Compound, Space group, Method, Remark, Result
FeCo2Pd3, P4/mmm, DFT (r2SCAN), the magnetic order is undecided, maximum magnetic moment on an individual atom 3.07 μB; magnetization 1.15 T; spin polarization ratio at the Fermi energy (absolute value) 66 %; energy gain of the FM state over the most stable alternative spin configuration 3 meV per magnetic atom
SnV9O25, P-1, r²SCAN+U, the magnetic order is undecided, maximum magnetic moment on an individual atom 0.82 μB; magnetization 0.03 T; energy gain of the FM state over the most stable alternative spin configuration 0.0 meV per magnetic atom
Co2Ni5, C2/c, DFT (r2SCAN), -, maximum magnetic moment on an individual atom 2.03 μB; magnetization 1.17 T; spin polarization ratio at the Fermi energy (absolute value) 74 %; energy gain of the FM state over the most stable alternative spin configuration 51 meV per magnetic atom
Ni5Pt3, Immm, DFT (r2SCAN), -, maximum magnetic moment on an individual atom 0.92 μB; magnetization 0.62 T; spin polarization ratio at the Fermi energy (absolute value) 79 %; energy gain of the FM state over the most stable alternative spin configuration 44 meV per magnetic atom